First-principles data

We ran GGA-PBE on the KS₂Zr (101̄7) surface (space group R3̄m, no. 166) and found that its surface energy per unit area is 0.34 J/m^2.
When the La₃Rh₄Si₄ (001) surface (space group I4/mmm, no. 139) is calculated with r²SCAN, the surface energy per unit area is 0.44 J/m^2.
When the BiIrLu (100) surface (space group F4̄3m, no. 216) is calculated with r2SCAN+rVV10, the surface energy per unit area is 1.51 J/m^2.
We ran r²SCAN on the Au₂CaSi₂ (100) surface (space group I4/mmm, no. 139) and found that its surface energy per unit area is 0.98 J/m^2.
When the AuCaPb (101̄3) surface (space group P6̄m2, no. 187) is calculated with r²SCAN, the surface energy per unit area is 0.68 J/m^2.
When the (10-11) surface of NdBeSi (space group P63/mmc) is calculated with r²SCAN, the surface energy per unit area is 1.53 J/m^2.
We ran r²SCAN on the InLaPd₂ (101̄3) surface (space group P6₃/mmc, no. 194) and found that its surface energy per unit area is 1.02 J/m^2.
We ran r²SCAN on the AsDyS₂Th (101) surface (space group Pnma, no. 62) and found that its surface energy per unit area is 0.59 J/m^2.
When the L12 Ir₃Ti (111) surface is calculated with r²SCAN, the surface energy per unit area is 2.72 J/m^2.
In experiments on CdO (Fm-3m), the mean surface energy is 0.5 J/m² (rough surface enthalpy from heat of dissolution of powder, heat of solution calorimetry). When the rock-salt CdO (100) surface is calculated with GGA-PBE, the surface energy per unit area is 0.55 J/m^2.
When the Au₂Ba₃Cu₂ (010) surface (space group Immm, no. 71) is calculated with GGA-PBE, the surface energy per unit area is 0.24 J/m^2.
We ran r2SCAN+rVV10 on the SSeZr (101̄) surface (space group P2/m, no. 10) and found that its surface energy per unit area is 0.22 J/m^2.
We ran GGA-PBE on the (110) surface of RbBaPt4 (space group F-43m) and found that its surface energy per unit area is 0.81 J/m^2.
We ran GGA-PBE on the (041) surface of Ca2AuN (space group Cmcm) and found that its surface energy per unit area is 0.74 J/m^2.
When the Hf₂Se (0001) surface (space group P3̄m1, no. 164) (another cut) is calculated with r2SCAN+rVV10, the surface energy per unit area is 1.86 J/m^2.
When the CeGeRu (001) surface (space group P4/nmm, no. 129) is calculated with r²SCAN, the surface energy per unit area is 0.56 J/m^2.